Simulation summary

We ran DFT (PBEsol) on Bi substituting for Te (next to 1 Cd and 3 Hg) in Cd2HgSTe2 in P3m1 (1 in 8) (remark: doubtful: the moment doesn't fit the electron count, so bands are partly filled on this k-mesh) and found that its total spin magnetic moment of the cell is 0.666 μB and its maximum atom-resolved spin moment is 0.134 μB. We ran DFT (PBE) on Al substituting for Ni in PdNi in R-3m (6.25% Al) (remark: doubtful) and found that its total spin magnetic moment of the cell is 14.4 μB. When a neutral Zn vacancy (next to 3 S and 1 Se) in Zn3SSe2 in P63mc (36-atom cell) is calculated with PBE+D3(BJ) (remark: doubtful), the total spin magnetic moment of the cell is 0.478 μB and the maximum atom-resolved spin moment is 0.087 μB. We ran DFT (PBE) on a neutral Si vacancy (site 3 of 3) in orthorhombic barium disilicide (24-atom host supercell) and found that its total spin magnetic moment of the cell is 2 μB and its maximum atom-resolved spin moment is 0.101 μB. When a neutral Zn vacancy in ZnCd₃S₄ in P4̄3m (32-atom host supercell) is calculated with DFT (PBE) (remark: doubtful: the moment doesn't fit the electron count, so bands are partly filled on this k-mesh), the total spin magnetic moment of the cell is 0.879 μB and the maximum atom-resolved spin moment is 0.082 μB. We ran DFT (PBE) on F-site S (site 2 of 3) in Li₆F₅Cl in P2/m (1/10 substitution) (remark: doubtful: the moment doesn't fit the electron count, so bands are partly filled on this k-mesh) and found that its total spin magnetic moment of the cell is 0.759 μB and its maximum atom-resolved spin moment is 0.351 μB. When N-site O (next to 3 Si) in Ge₃Si₃N₈ in P6̄ (1/16 substitution) is calculated with DFT (PBEsol) (remark: doubtful), the total spin magnetic moment of the cell is 0.500 μB and the maximum atom-resolved spin moment is 0.017 μB. When a neutral Al vacancy (site 2 of 3) in InGa₂Al₃N₆ in P3m1 (36-atom host supercell) is calculated with PBE+D3(BJ) (remark: doubtful: the moment doesn't fit the electron count, so bands are partly filled on this k-mesh), the total spin magnetic moment of the cell is 2.75 μB and the maximum atom-resolved spin moment is 0.423 μB. When a neutral Cd vacancy (site 4 of 4) in MgCd₄STe₄ in Cm (30-atom host supercell) is calculated with PBE+D3(BJ) (remark: doubtful), the total spin magnetic moment of the cell is 0.343 μB and the maximum atom-resolved spin moment is 0.060 μB. When a neutral Ga vacancy (site 1 of 2) in gamma-gallium(II) selenide (28-atom host supercell) is calculated with PBE+D3(BJ) (remark: doubtful), the total spin magnetic moment of the cell is 0.235 μB and the maximum atom-resolved spin moment is 0.028 μB. When Sb-site Si in K₂Sb₂Al₂O₇ in P3̄m1 (1/4 substitution) is calculated with r2SCAN meta-GGA, the total spin magnetic moment of the cell is 1 μB and the maximum atom-resolved spin moment is 0.087 μB. When Se-site Sb in Mg₄TeSe₃ in P4̄3m (1/12 substitution) is calculated with TPSS, the total spin magnetic moment of the cell is 1 μB and the maximum atom-resolved spin moment is 0.246 μB. When C substituting for N (site 1 of 2) in beta-Ge3N4 in P63/m (1 in 16) is calculated with DFT (PBEsol), the total spin magnetic moment of the cell is 1 μB and the maximum atom-resolved spin moment is 0.373 μB. We ran DFT (PBEsol) on Cl-site S in matlockite-type BaFCl in P4/nmm (1/8 substitution) and found that its total spin magnetic moment of the cell is 1 μB and its maximum atom-resolved spin moment is 0.455 μB. We ran r2SCAN0 on a neutral As vacancy in aluminum arsenide (32-atom host supercell) (remark: doubtful) and found that its total spin magnetic moment of the cell is 0.500 μB and its maximum atom-resolved spin moment is 0.029 μB. When Si-site Al (site 2 of 2) in GeSi₃O₈ in P4̄ (1/6 substitution) is calculated with DFT (PBEsol), the total spin magnetic moment of the cell is 1 μB and the maximum atom-resolved spin moment is 0.147 μB. We ran DFT (PBEsol) on Nb-site W in ferroelectric LN (1/8 substitution) (remark: doubtful) and found that its total spin magnetic moment of the cell is 0.278 μB and its maximum atom-resolved spin moment is 0.062 μB. We ran DFT (PBEsol) on a neutral F vacancy in fluorite calcium fluoride (24-atom host supercell) and found that its total spin magnetic moment of the cell is 1 μB and its maximum atom-resolved spin moment is 0.044 μB. When a neutral Ba vacancy in Ba₂LaTaO₆ in R3̄ (40-atom host supercell) is calculated with WC, the total spin magnetic moment of the cell is 1.999 μB and the maximum atom-resolved spin moment is 0.189 μB. When a neutral C vacancy (next to 4 Ge) in GeSiC2 in P3m1 (32-atom cell) is calculated with PBE+D3(BJ) (remark: doubtful), the total spin magnetic moment of the cell is 0.125 μB and the maximum atom-resolved spin moment is 0.013 μB. We ran DFT (PBE) on K-site Ba in potassium nitrate-III (1/7 substitution) (remark: doubtful: it relaxed to a cell whose proportions differ from the given one's by over 8%) and found that its total spin magnetic moment of the cell is 1 μB and its maximum atom-resolved spin moment is 0.070 μB. We ran DFT (PBEsol) on In substituting for Cd in CdTe in P3m1 (1 in 18) (remark: doubtful) and found that its total spin magnetic moment of the cell is 0.241 μB and its maximum atom-resolved spin moment is 0.048 μB. When Pb substituting for Ni (site 1 of 2) in MnNi2TiO6 in R3 (1 in 8) is calculated with DFT (PBEsol), the total spin magnetic moment of the cell is 2 μB and the maximum atom-resolved spin moment is 2.456 μB. We ran vdW-DF-cx on Pt-site Al (next to 6 Se) in PtSSe in P3m1 (1/8 substitution) (remark: doubtful) and found that its total spin magnetic moment of the cell is 0.002 μB and its maximum atom-resolved spin moment is 0.000 μB. When a neutral As vacancy in cubic boron arsenide (54-atom host supercell) is calculated with r2SCAN meta-GGA (remark: doubtful), the total spin magnetic moment of the cell is 0.926 μB. We ran DFT (PBEsol) on a neutral P vacancy in In₃AlP₃As in R3m (32-atom host supercell) (remark: doubtful: the moment doesn't fit the electron count, so bands are partly filled on this k-mesh) and found that its total spin magnetic moment of the cell is 0.676 μB and its maximum atom-resolved spin moment is 0.066 μB. When vanadium-site Sn in shcherbinaite (vanadium(V) oxide) (12.5% Sn doping) is calculated with PBE+D3(BJ), the total spin magnetic moment of the cell is 1 μB and the maximum atom-resolved spin moment is 0.765 μB. When C-site N (site 2 of 6) in TiSiC₂ in P3m1 (1/18 substitution) is calculated with DFT (PBEsol), the total spin magnetic moment of the cell is 0.993 μB and the maximum atom-resolved spin moment is 0.092 μB. We ran WC on Ga-site Fe (site 2 of 3) in In₂Ga₃PAs₄ in Cm (1/9 substitution) (remark: doubtful: the moment doesn't fit the electron count, so bands are partly filled on this k-mesh) and found that its total spin magnetic moment of the cell is 4.482 μB and its maximum atom-resolved spin moment is 3.111 μB. We ran DFT (PBE) on Ba substituting for Cs in CsKAgGaF6 in F-43m (1 in 4) (remark: doubtful: the k-mesh, or the interpolation on it, may be too coarse) and found that its total spin magnetic moment of the cell is 0.243 μB and its maximum atom-resolved spin moment is 0.011 μB. When O-site N (site 5 of 7) in Na₂Mn₃O₇ in P1̄ (1/14 substitution) is calculated with PBE+rVV10L, the total spin magnetic moment of the cell is 17 μB and the maximum atom-resolved spin moment is 2.724 μB. When Br substituting for S (site 3 of 3) in ZrS3 in P21/m (under +2% of biaxial strain in the (001) plane, 1 in 24) is calculated with r2SCAN+D3(BJ)-ATM (remark: doubtful), the total spin magnetic moment of the cell is 0.333 μB and the maximum atom-resolved spin moment is 0.165 μB.